First-principles data

Compound & Symmetry & System & Functional & Remark & Result \\
\hline
a-In–Ga–Zn–O with cation ratio In:Ga:Zn = 5:1:3 & - & Zn atom (bonded to 5 O; 3.77 Å from the defect) at an O vacancy with one H 3.7 Å away (charge +1; as H on metal; the missing O was bonded to 3 In and 1 Zn; the metals nearest to the vacant site are Zn at 1.6 Å, In at 2.1 Å, In at 2.6 Å, Zn at 3.0 Å and In at 3.0 Å) & HSE06 on r2SCAN geometries & such values missed their lab check; a learned potential made the glass & quadrupole coupling C_Q of ⁶⁷Zn 17.1 MHz \\
Ni2 Si1 & #62 & Si lattice sites left vacant at random, defect concentration 36% on the Si sublattice, 12.0 per 100 sites overall, FM starting configuration & PBEsol & the lattice partly rebuilt itself on relaxing; not fully relaxed & typical distance from Si to the nearest Si 3.01 Å; typical distance from Si to the nearest Ni 2.23 Å; typical distance from Ni to the nearest Ni 2.39 Å \\
alpha-quartz GeO$_{2}$ & #152 & interstitial H atom paired with an O-site vacancy, charge -1, C2 symmetry, local vibrational mode: the 4th highest of 4, in a phonon gap & r²SCAN & its lab check passed, but had no case like this; the structure may be metastable in r2SCAN & isotope shift of the harmonic wavenumber (¹⁸O in place of ¹⁶O at an O 0.97 Å from the defect's H) -7.9 cm-1 \\
Nb4N3 & I4/mmm & Bi migration by the vacancy mechanism, on Nb's site, paired with a vacancy of Nb & optB86b-vdW on r2SCAN geometries & not checked against measurements; activation energies built on it missed their lab check & migration barrier (within the (001) plane) 5.00 eV; upper bound on the migration barrier (in all three dimensions) 5.45 eV; top of the highest hop in which the guest moves (above the lowest guest-vacancy pair) 4.29 eV \\
As2 Se3 & #12 & interstitial Li atom & r2SCAN+rVV10 & this charge state isn't settled & Bader charge of the Li atom (defect charge -1) 0.89 e \\
a-In–Ga–Zn–O with cation ratio In:Ga:Zn = 1:2:1 & - & In atom (bonded to 6 O; to 7 O without the defect; 2.33 Å from the defect) at an O vacancy (charge 0; the missing O was bonded to 1 In and 2 Ga; nearest metals Ga at 1.5 Å, Ga at 1.6 Å, In at 2.3 Å, Zn at 2.9 Å and Zn at 2.9 Å) & LAK on r2SCAN geometries & such values missed their lab check, which had only other elements; a learned potential made the glass & quadrupole coupling C_Q of ¹¹⁵In -138 MHz \\
polar Pca2₁ Hf$_{0.5}$Zr$_{0.5}$O$_{2}$ with cation-site fractions of 3.12% Ga and 3.12% P & - & fully relaxed, one Hf$_{15}$Zr$_{15}$GaPO$_{64}$ SQS, uniform shift-across (SA) switching path through Pbcm, O passing through the cation planes & HSE06 on r2SCAN+rVV10 geometries & not checked against measurements & switching barrier 182.9 meV per formula unit \\
B-Nb$_{2}$O$_{5}$ & #15 & interstitial F atom, chemical potentials referenced to the elemental phases & HSE06 & a lower state may be missing; the guest may have taken a host atom's site; not checked against measurements & formation energy with Fermi level in mid gap 0.02 eV; most stable charge with Fermi level in mid gap 1 e; formation energy with Fermi level at valence band top (charge +4) -6.51 eV; formation energy with Fermi level at valence band top (charge +2) -4.03 eV; formation energy with Fermi level at valence band top (charge +1) -2.02 eV \\
reaction Ir(EtCp)(chd)* → Ir(chd)* + (EtCp)* on Ir(111) precovered with 3.7 NH per nm² & - & 1.61 nm² cell, chd: 1,3-cyclohexadiene & optB88-vdW//rev-vdW-DF2 & the same calculation in rev-vdW-DF2 missed its lab check on clean surfaces' barriers; the layer has a lower arrangement that the search missed; the search may have missed a lower arrangement of the layer; any barrier to entering the layer is left out; DFT didn't follow the whole path; the saddle is mainly another motion than the bond's breaking & energy of the transition state relative to the gas-phase reactant 0.11 eV \\
single Cd atom on freestanding 1H-phase MoTe$_{2}$ monolayer with two Te vacancies on opposite faces at nearest sites & - & - & r2SCAN+rVV10 & this method missed its lab check; may not be converged & energy relative to the free atom (at the transition state for passing through) 0.06 eV; energy relative to bulk Cd (at the transition state for passing through) 1.38 eV; energy relative to an adatom on the pristine sheet (at the transition state for passing through) 0.30 eV \\
InGaZnO$_{4}$ with an amorphous structure & - & In atom (with a share of the trapped electrons; neighbours O at 2.10, 2.21, 2.34 and 2.41 Å; nearest metal In at 2.98 Å; 2.09 Å from the defect) at an O vacancy with one H 4.1 Å away (charge -1; as H on metal; the missing O was bonded to 2 Ga and 1 Zn; the metals nearest to the vacant site are In at 2.0 Å, In at 2.1 Å, In at 2.4 Å, Ga at 2.8 Å and Ga at 3.5 Å) & HSE06 on r2SCAN geometries & such values missed their lab check, which had only other elements; a learned potential made the glass; it may ionize in a larger cell; metals trap two of the electrons, and in HSE06 such forms are almost never as stable as charge +1; the sign means little, as η is near 1 & quadrupole coupling C_Q of ¹¹⁵In 415 MHz; field-gradient asymmetry η 0.95 \\
aqueous conversion of [Fe(C2H3O2)(OH)(H2O)4] (octahedral, quintet, ligand bound by 1 carboxyl O) to [Fe(C2H3O2)(OH)(H2O)3] (trigonal bipyramidal, quintet, ligand bound by 1 carboxyl O) & - & balanced by liquid water; ligand, in any protonation state: acetate & PBE0-D3(BJ)/SMD//B3LYP-D4 with no outer waters & not checked against measurements & standard Gibbs energy change at 25 °C -8.0 kJ/mol \\
the aqueous cleavage of the Si-N bond of Si(NH2)3-N(SiH3)2 (a cluster model of silicon nitride) by water (helped by H3PO4) & - & 3 further explicit waters, etchant at 1 mol/L, associative path & B3LYP-D4/C-PCM & this method missed its lab check; probably overstates the barrier, as another protonated group would leave first; another of the molecules may react from a side branch more easily; ωB97M-V's Si-N barriers are far below those from measured etch rates & Gibbs energy rise at 25 °C (between the two points that set ωB97M-V's barrier) 52.9 kJ/mol \\
Co & P63/mmc & interstitial P, ferromagnetic, most stable site, P next to 8 Co, P taken from P2 gas & RPBE & not checked against measurements & solution energy (without zero-point energy) 1.16 eV; solution energy (with zero-point energy) 1.21 eV \\
HF-induced indium–oxygen bond cleavage in [In(OH)$_{3}$–OSi(OH)$_{3}$]⁻ (a molecular model of indium silicate) in aqueous medium & - & microsolvated by 3 extra waters, 1 mol/L etchant, metal binds the entering ligand first & LC-ωPBE-D3(BJ)/SMD//B3LYP-D4 & this method missed its lab check; the metal has fewer neighbors than in many solids, so may react far more easily than its film; the metal may hold too few waters; ωB97M-V's barriers on metals are below measured ones; forms with a further bridge, which can be much lower, were left out & Gibbs energy barrier at 25 °C (largest rise from the reactants or any minimum reached first) 25.9 kJ/mol; log10 of the Eyring rate per bond in s⁻¹ (25 °C, 1 mol/L of etchant) 8.3 \\
diffusion of the pair of substitutional Sb and a vacancy on Si sites along the (103)[010] symmetric tilt grain boundary in C11b MoSi2 & - & - & r²SCAN & not checked against measurements & segregation energy from the same defect in bulk MoSi2 (negative if bound) -1.36 eV \\
m-HfO$_{2}$ & - & interstitial H atom paired with S replacing O, ground-state configuration in each charge state & HSE06 & not checked against measurements & transition level above the valence band top at a hydrostatic volume change of -1.5% (+1/-1) 4.083 eV; transition level above the valence band top at a hydrostatic volume change of +1.5% (+1/-1) 4.062 eV; transition level above the valence band top at -2% biaxial strain in the (001) plane (+1/-1) 4.093 eV; transition level above the valence band top at +2% biaxial strain in the (001) plane (+1/-1) 4.048 eV; transition level above the valence band top at -1% strain under uniaxial stress along [100] (+1/-1) 4.106 eV; transition level above the valence band top at +1% strain under uniaxial stress along [100] (+1/-1) 4.014 eV \\
O vacancy near the interface of orthorhombic HfO$_{2}$(100) on amorphous SiO$_{2}$ & - & 5.0 Å into the amorphous SiO2 from interface 1, total charge +1, reaction: Si-H-Si → Si-Si + H on a nearby anion & HSE06 & one path at one site in one model; the end differs between HSE06 and r2SCAN; not checked against measurements & reverse barrier 0.55 eV; reaction energy (final less initial state) 0.92 eV \\
amorphous InZnO_x (In/Zn = 5/1) & - & In atom (bonded to 6 O at 2.08 to 2.23 Å), defect-free, melt-quenched sample 3 & HSE06 on r2SCAN geometries & such values missed their lab check, which had only other elements; a learned potential made the glass & quadrupole coupling C_Q of ¹¹⁵In 148 MHz \\
CH3CH2O adsorbed on Ru(0001) precovered with 2.5 acac per nm² & - & 1.59 nm² cell, acac: acetylacetonate & r2SCAN+rVV10//rev-vdW-DF2 & the same calculation in rev-vdW-DF2 missed its lab check on clean surfaces; an adsorbed state may be short-lived & formation energy (against CH4(g), H2O(g) and H2(g)) 1.21 eV \\
clean ($\bar{1}$11) face of ZrO$_{2}$ in the monoclinic phase & - & surface O atom (bonded to 2 Zr, and to Ti of the adsorbate; level with the adsorbate-free surface's top heavy atom; one of 2 alike) beside reacted TiI4 (split into I3Ti (on O and Zr) and I (on Zr)), surface concentration Γ = 0.75 nm⁻² & PBEsol ΔSCF on r2SCAN+rVV10 geometries & its lab check passed, but had no case like this; other products may be lower & core-level O 1s binding energy (from the vacuum level of the adsorbate-free surface, calibrated to one measured line) 535.59 eV; core-level O 1s binding-energy shift (relative to the substrate's own line) 0.25 eV \\
wurtzite GaN & P63mc & Ca on Ga's site next to a vacancy of Ga, net spin 1 μB at charge -1 and 2 μB at charge -2, in a metastable form at charge -2 & HISS & one charge is never the lowest (negative U); the pair isn't bound at some charges; this method missed its lab check & transition level above valence band (-1/-2) 3.55 eV; transition level below conduction band (-1/-2) 0.51 eV \\
a-In–Ga–Zn–O with cation ratio In:Ga:Zn = 2:1:2 & - & O atom (bonded to 2 In, 1 Ga and 1 Zn; 3.13 Å from the defect) at an O vacancy with one H 2.1 Å away (charge -1; as H on metal; the missing O was bonded to 3 In and 1 Zn; the metals nearest to the vacant site are Zn at 1.7 Å, In at 1.7 Å, In at 2.1 Å, In at 2.6 Å and Zn at 3.6 Å) & r²SCAN & such values missed their lab check; a learned potential made the glass; it may ionize in a larger cell; metals trap two of the electrons, and in HSE06 such forms are almost never as stable as charge +1 & quadrupole coupling C_Q of ¹⁷O -3.45 MHz; field-gradient asymmetry η 0.45 \\
clean (100) surface of MgO & - & one impact of a neutral 25 eV Ar atom, incident along the normal, aimed at a point 0.1 Å from the middle of the widest gap between the top atoms, on a line that passes 1.40 Å from O at the top and 1.45 Å from Mg at the top, slab at 0 K, depths below the host's highest atom, negative above it & r2SCAN molecular dynamics & one trajectory, not a mean & distance from the projectile to its nearest atom (at 37.1 fs) 1.92 Å; distance from the projectile to its nearest atom (at 80 fs) 2.42 Å; distance from the projectile to its nearest atom (at 129.6 fs) 2.21 Å; distance from the projectile to its nearest atom (at 149.4 fs) 2.91 Å; distance from the projectile to its nearest atom (at 158.6 fs) 3.27 Å; distance from the projectile to its nearest atom (at 176.8 fs) 4.18 Å \\